Computed values

DFT-r2SCAN predicts that a neutral Bi-on-Ga antisite in In6GaBi (space group P4/mmm) (32-atom cell) has a density of states within about 0.4 eV of the Fermi energy of 0.473 states/eV per atom.
DFT-PBEsol predicts that a (010) film of Rb2NiS2 (about 11 Å thick (on the ordered crystal's own axes), with Te for the outermost S) has a work function φ of 3.73 eV.
PET-MAD-S 1.6 (machine-learned potential) gives tetragonal CdNa₂SiSe₄ (space group I-42m) a frequency of the lowest Γ-point optical mode (negative values denote imaginary frequencies) of 57.34 cm⁻¹.
DFT-HSE06 predicts that a lutetium substitutional on iridium (Lu(Ir)) in A15 IrNb₃ (12.5% Lu) has a density of states within about 0.4 eV of the Fermi energy of 0.571 states/eV per atom.
DFT-HSE06 predicts that hexagonal AlAg₂Ba (space group P6₃/mmc) (remark: doubtful: it includes the strain energy of another functional's geometry) has a formation energy per atom of -0.24 eV atom⁻¹.
DFT-HSE06 predicts that monoclinic NiPt₂Y₃ (space group P2₁/m) (remark: doubtful: it includes the strain energy of another functional's geometry) has a formation energy per atom of -1.08 eV atom⁻¹.
DFT-PBEsol gives CdPbTa2O7 (space group Imma) a mixing energy relative to Pb₂Ta₂O₇ and Cd₂Ta₂O₇ in the Fd-3m structure of -33.88 meV/atom.
DFT-HSE06 gives hexagonal SnPdGd (space group P-62m) a formation energy per atom of -1.05 eV atom⁻¹.
r²SCAN+rVV10 gives an iridium substitutional on gallium (Ir(Ga)) in Heusler GaMnCo₂ (space group Fm-3m) (1 in 8) a density of states within about 0.4 eV of the Fermi energy of 0.728 states/eV per atom, a near-EF spin polarization of 4.83 %, a cell spin magnetic moment of 40.79 Bohr magnetons and a highest spin moment of any atom of 3.117 Bohr magnetons.
DFT (LDA) gives tetragonal ZrScTe (space group P4/nmm) (remark: doubtful: it includes the strain energy of another functional's geometry) a formation energy per atom of -0.83 eV atom⁻¹.
r²SCAN+rVV10 gives a (1 0 0)-oriented tetragonal PdMgSrSi₂ surface (space group I-4m2) (4.2 Å film) a theoretical bandgap energy of 0.00 eV.
DFT-r2SCAN gives tetragonal In₃AuMg₁₂ (space group P4/mmm) a density of states within about 0.4 eV of the Fermi energy of 0.401 states/eV per atom.
DFT-r2SCAN gives tetragonal Ru₅NbTa₂Ti₂ (space group P4/mmm) a lattice parameter a of 3.067 Å and a lattice constant c of 16.28 Å.
DFT-PBEsol predicts that monoclinic H₂VO₃ (space group C2/c) has a highest spin moment of any atom of 1.145 Bohr magnetons.
DFT-PBEsol predicts that LaRhSi (space group P213) has a density of states within about 0.4 eV of the Fermi energy of 0.465 states/eV per atom.
DFT-HSE06 gives the (11-20) surface of CsRbO (space group R3m) (10.3 Å film) a theoretical bandgap energy of 1.51 eV.